First-principles data

The Sn_In defect (site 1 of 7) in As4In7N2P in Imm2, No. 44 (7.14% Sn) was studied in PBEsol (remark: doubtful), where its total spin magnetic moment of the cell equals 0.234 Bohr magnetons and its largest local spin magnetic moment μ_spin equals 0.023 Bohr magnetons.
The Ge_Al defect (site 2 of 3) in Al3In3N5P in Cm, No. 8 (1 in 9) was studied in r²SCAN0 (remark: doubtful: the k-mesh, or the interpolation on it, may be too coarse), where its total spin magnetic moment of the cell equals 0.000 Bohr magnetons and its largest local spin magnetic moment μ_spin equals 0.000 Bohr magnetons.
The N_O defect (next to 1 Ni and 3 Ti) in NiO5Ti2 in Cmcm, No. 63 (1 in 30) was studied in PBEsol, where its total spin magnetic moment of the cell equals 11 Bohr magnetons and its largest local spin magnetic moment μ_spin equals 1.504 Bohr magnetons.
The Sn_Ta defect in rhombohedral double perovskite Ba2BiO6Ta (1 in 4) was studied in SCAN+rVV10 (remark: doubtful), where its total spin magnetic moment of the cell equals 1 Bohr magnetons.
Within HISS, the V_Ba× defect in Ba2FeHfO6 in Fm-3m, No. 225 (30-atom cell) is found to have a total spin magnetic moment of the cell of 10 Bohr magnetons and a largest local spin magnetic moment μ_spin of 3.656 Bohr magnetons.
The Cl_O defect (site 4 of 4) in FO4RbS in P-1, No. 2 (1 in 16) was studied in r²SCAN+rVV10, where its total spin magnetic moment of the cell equals 1 Bohr magnetons and its largest local spin magnetic moment μ_spin equals 0.509 Bohr magnetons.
Within PBEsol, the Mn_Fe defect in Ba3Fe2MgO9 in P-3m1, No. 164 (1 in 6) is found to have a total spin magnetic moment of the cell of 1 Bohr magnetons and a largest local spin magnetic moment μ_spin of 2.095 Bohr magnetons.
The Be_Ni defect in Ni2O4Si in Fd-3m, No. 227 (12.5% Be) was studied in r²SCAN+rVV10, where its total spin magnetic moment of the cell equals 14 Bohr magnetons and its largest local spin magnetic moment μ_spin equals 1.679 Bohr magnetons.
The Te_Ag defect in orthorhombic AgCNS in Pnnm, No. 58 (1 in 8) was studied in PBEsol, where its total spin magnetic moment of the cell equals 1 Bohr magnetons and its largest local spin magnetic moment μ_spin equals 0.161 Bohr magnetons.
Within optB88-vdW, a vanadium substitutional on Zr in monoclinic O2Zr (1 in 8) is found to have a total spin magnetic moment of the cell of 1 Bohr magnetons.
Within LDA, the Ti_Na defect in bcc Na (1 in 32) (remark: doubtful) is found to have a total spin magnetic moment of the cell of 3.642 Bohr magnetons.
The Si_B defect (5-fold site) in B3CsH8 in Cmcm, No. 63 (1 in 18) was studied in r2SCAN, where its total spin magnetic moment of the cell equals 1 Bohr magnetons and its largest local spin magnetic moment μ_spin equals 0.062 Bohr magnetons.
The As_Te defect in In2SeTe in P-6m2, No. 187 (25% As) was studied in PBEsol+D3 (remark: doubtful), where its total spin magnetic moment of the cell equals 0.100 Bohr magnetons and its largest local spin magnetic moment μ_spin equals 0.077 Bohr magnetons.
Within TM, the Y_Nb defect in wolframite-type NbO4Sc (1 in 4) is found to have a total spin magnetic moment of the cell of 1.999 Bohr magnetons and a largest local spin magnetic moment μ_spin of 0.274 Bohr magnetons.
Within r²SCAN+rVV10, Au substituting for Zn in Fe3ZnC in Pm-3m (1 in 8) (remark: doubtful) is found to have a total spin magnetic moment of the cell of 56.44 Bohr magnetons.
Within HLE16, the Hf_i× defect in Hf2S7SeZr2 in P3m1, No. 156 (48-atom cell) (remark: doubtful: the moment doesn't fit the electron count, so bands are partly filled on this k-mesh) is found to have a total spin magnetic moment of the cell of 0.892 Bohr magnetons and a largest local spin magnetic moment μ_spin of 0.129 Bohr magnetons.
Within PBEsol+SOC, the Ti_Ta defect in Ba3O8Ta2 in R-3m, No. 166 (1 in 4) is found to have a total spin magnetic moment of the cell of 0.999 Bohr magnetons, a largest local spin magnetic moment μ_spin of 0.277 Bohr magnetons and a maximum absolute local orbital moment of 0.050 Bohr magnetons.
Within r²SCAN+rVV10, the Ba_K defect in KNbO4Rb2 in I-42m, No. 121 (1 in 4) (remark: doubtful) is found to have a total spin magnetic moment of the cell of 0.185 Bohr magnetons and a largest local spin magnetic moment μ_spin of 0.014 Bohr magnetons.
Within DD-RSH-CAM, the Ge_In defect (site 4 of 8) in In4SSe2Te in Pm, No. 6 (1 in 16) (remark: doubtful) is found to have a total spin magnetic moment of the cell of 0.500 Bohr magnetons and a largest local spin magnetic moment μ_spin of 0.079 Bohr magnetons.
The V_Th× defect in As2Na2Th in P-3m1, No. 164 (45-atom cell) was studied in LDA, where its total spin magnetic moment of the cell equals 0.000 Bohr magnetons and its largest local spin magnetic moment μ_spin equals 0.000 Bohr magnetons.
Within PBEsol, the Co_Pt× defect (site 3 of 5) in CoPt14V in P4/mmm, No. 123 (32-atom cell) (remark: doubtful) is found to have a total spin magnetic moment of the cell of 8.863 Bohr magnetons.
Within mTASK, the Br_S defect (site 1 of 3) in BaGaS4Sb in P2_1/m, No. 11 (1 in 16) (remark: doubtful) is found to have a total spin magnetic moment of the cell of 1 Bohr magnetons.
The W_Ca defect in cotunnite-type CaF2 (1 in 8) was studied in PBEsol+SOC, where its total spin magnetic moment of the cell equals 3.95 Bohr magnetons, its largest local spin magnetic moment μ_spin equals 2.834 Bohr magnetons and its maximum absolute local orbital moment equals 0.128 Bohr magnetons.
Within r2SCAN, the Cu_Mg defect in Mg2O7V2 in C2/c, No. 15 (1 in 8) is found to have a total spin magnetic moment of the cell of 1 Bohr magnetons and a largest local spin magnetic moment μ_spin of 0.689 Bohr magnetons.
Within vdW-DF2, Cr substituting for Y in Y2C3N6 in P-1 (1 in 6) is found to have a total spin magnetic moment of the cell of 3 Bohr magnetons and a largest local spin magnetic moment μ_spin of 2.786 Bohr magnetons.
Within r2SCAN, the Sn_Ga defect in GaNiPt2 in P4/mmm, No. 123 (1 in 8) (remark: doubtful: the cells may be in different spin or electronic states, so their differences needn't come from the stated change) is found to have a total spin magnetic moment of the cell of 6.665 Bohr magnetons.
The Sc_Cr defect in CrMnO4 in Cmcm, No. 63 (1 in 6) was studied in LDA (remark: not the ground state), where its total spin magnetic moment of the cell equals 27 Bohr magnetons and its largest local spin magnetic moment μ_spin equals 4.069 Bohr magnetons.
Within HSE06, the Au_Hg defect (site 4 of 4) in Hg7STe6 in I-4m2, No. 119 (1 in 14) (remark: doubtful) is found to have a total spin magnetic moment of the cell of 0.000 Bohr magnetons and a largest local spin magnetic moment μ_spin of 0.000 Bohr magnetons.
Within BEEF-vdW, the Al_Rh defect in MnRh2S4 in I4_1/amd, No. 141 (1 in 8) is found to have a total spin magnetic moment of the cell of 0.001 Bohr magnetons and a largest local spin magnetic moment μ_spin of 4.059 Bohr magnetons.
Ag substituting for In in delafossite CuInO2 in R-3m (1 in 7) was studied in r2SCAN, where its total spin magnetic moment of the cell equals 2 Bohr magnetons and its largest local spin magnetic moment μ_spin equals 0.466 Bohr magnetons.
Ru substituting for Sr (4-fold site) in SrHfO3 in Cmcm (1 in 8) was studied in PBEsol, where its total spin magnetic moment of the cell equals 4 Bohr magnetons.
Within r2SCAN, the V_Ta× defect in Ca2MnO6Ta in P2_1/m, No. 11 (40-atom cell) is found to have a total spin magnetic moment of the cell of 11 Bohr magnetons and a largest local spin magnetic moment μ_spin of 2.589 Bohr magnetons.